Simulation summary

| Compound | Space group | Case | lab value | Method | Remark | Result |
|---|---|---|---|---|---|---|
| (11-20) hexagonal MoP surface | P-6m2, hexagonal | film 8.0 angstroms in thickness | - | GGA-PBEsol | - | electronic DOS in a window of about ±0.2 eV centered on the Fermi energy 0.921 states/eV per atom |
| tetragonal IrO2 | P4_2/mnm, tetragonal | - | - | r²SCAN | - | electronic DOS in a window of about ±0.2 eV centered on the Fermi energy 0.473 states/eV per atom |
| (100) orthorhombic CuTi surface | Pnma, orthorhombic | film 7.8 angstroms in thickness | - | r²SCAN | - | electronic DOS in a window of about ±0.2 eV centered on the Fermi energy 1.327 states/eV per atom |
| (11-20) cubic S surface | Pm-3m, cubic | film 12.5 angstroms in thickness | - | GGA-PBEsol | - | electronic DOS in a window of about ±0.2 eV centered on the Fermi energy 0.469 states/eV per atom |
| monoclinic PtSnSe4 | C2/m, monoclinic | - | - | PBE+D3(BJ) | - | electronic DOS in a window of about ±0.2 eV centered on the Fermi energy 0.133 states/eV per atom |
| Nb2C | P-3m1 | (11-20) surface, 4.7 Å film | - | GGA-PBE | - | electronic DOS in a window of about ±0.2 eV centered on the Fermi energy 0.856 states/eV per atom |
| (100) orthorhombic ZrCs2PAs surface | Immm, orthorhombic | film 7.8 angstroms in thickness | - | GGA-PBE | - | electronic DOS in a window of about ±0.2 eV centered on the Fermi energy 1.035 states/eV per atom |
| (110) cubic CdAg2Li surface | Fm-3m, cubic | film 4.7 angstroms in thickness | - | r²SCAN+D3(BJ) | doubtful | electronic DOS in a window of about ±0.2 eV centered on the Fermi energy 0.367 states/eV per atom |
| hexagonal In | P6_3/mmc, hexagonal | - | - | PW91 | - | electronic DOS in a window of about ±0.2 eV centered on the Fermi energy 0.451 states/eV per atom; mean Fermi velocity ⟨v_F⟩ 10.46 10⁵ m/s |
| MoReS2Te2 | Imm2 | (110) surface, 15.3 Å film | - | GGA-PBE | - | electronic DOS in a window of about ±0.2 eV centered on the Fermi energy 0.323 states/eV per atom |
| TiSi2 | - | film, in (001) orientation,, roughly 7 Å in thickness, outermost Si sites occupied by Mo | - | r²SCAN | - | electronic DOS in a window of about ±0.2 eV centered on the Fermi energy 0.671 states/eV per atom |
| Rh | - | film, in (311) orientation,, roughly 11 Å in thickness, outermost Rh sites occupied by Ru | - | r²SCAN | - | electronic DOS in a window of about ±0.2 eV centered on the Fermi energy 1.466 states/eV per atom |
| hexagonal Ni2SSe | P-6m2, hexagonal | - | - | GGA-PBE | - | electronic DOS in a window of about ±0.2 eV centered on the Fermi energy 0.667 states/eV per atom; mean Fermi velocity ⟨v_F⟩ 3.685 10⁵ m/s; Voigt–Reuss–Hill shear modulus 12.54 GPa; Young's modulus E in the Hill approximation 36.40 GPa; C11 163.2 GPa; C12 123.9 GPa |
| (10-10) rhombohedral NiCo surface | R-3m, rhombohedral | film 3.5 angstroms in thickness | - | AM05 | - | electronic DOS in a window of about ±0.2 eV centered on the Fermi energy 1.457 states/eV per atom; spin polarization P close to the Fermi level -77.64 %; maximum atom-resolved spin moment 1.866 μB |
| (11-20) rhombohedral CuAg surface | R-3m, rhombohedral | film 9.6 angstroms in thickness | - | r²SCAN | - | electronic DOS in a window of about ±0.2 eV centered on the Fermi energy 0.277 states/eV per atom |
| (010) orthorhombic MoW3 surface | Cmmm, orthorhombic | film 8.9 angstroms in thickness | - | GGA-PBE | - | electronic DOS in a window of about ±0.2 eV centered on the Fermi energy 0.705 states/eV per atom |
| (110) orthorhombic PdPtFe2 surface | Pmmm, orthorhombic | film 4.3 angstroms in thickness | - | GGA-PBEsol | - | electronic DOS in a window of about ±0.2 eV centered on the Fermi energy 0.938 states/eV per atom; maximum atom-resolved spin moment 3.015 μB |
| NbVN2 | P3m1 | - | - | WC | - | electronic DOS in a window of about ±0.2 eV centered on the Fermi energy 0.562 states/eV per atom; mean Fermi velocity ⟨v_F⟩ 2.653 10⁵ m/s |
| TaW2C3 | P-6m2 | - | - | GGA-PBEsol | - | electronic DOS in a window of about ±0.2 eV centered on the Fermi energy 0.346 states/eV per atom; Voigt–Reuss–Hill shear modulus 242.5 GPa; Young's modulus E in the Hill approximation 598.2 GPa; C11 656.1 GPa; C12 233.5 GPa; C13 172.4 GPa |
| monoclinic SnNbS4 | C2/m, monoclinic | 2D sheet, 1-layer-thick film | - | PBE+D3(BJ) | - | electronic DOS in a window of about ±0.2 eV centered on the Fermi energy 0.446 states/eV per atom |
| rhombohedral IrRu | R-3m, rhombohedral | - | - | GGA-PBEsol | - | electronic DOS in a window of about ±0.2 eV centered on the Fermi energy 0.887 states/eV per atom; mean Fermi velocity ⟨v_F⟩ 7.199 10⁵ m/s |
| Co2Cu | I4/mmm | (110) surface, 5.4 Å film | - | GGA-PBE | - | electronic DOS in a window of about ±0.2 eV centered on the Fermi energy 0.923 states/eV per atom; spin polarization P close to the Fermi level -64.87 %; maximum atom-resolved spin moment 1.847 μB |
| (0001) C40 NbSi2 surface | - | film 8.8 angstroms in thickness | - | DFT-LDA | - | electronic DOS in a window of about ±0.2 eV centered on the Fermi energy 0.782 states/eV per atom |
| CeTe | Fm-3m | - | ordered moment 0.2 μB (NaCl structure, for Ce) | r²SCAN | - | electronic DOS in a window of about ±0.2 eV centered on the Fermi energy 3.716 states/eV per atom; mean Fermi velocity ⟨v_F⟩ 0.993 10⁵ m/s; spin polarization P close to the Fermi level 82.26 %; maximum atom-resolved spin moment 0.887 μB |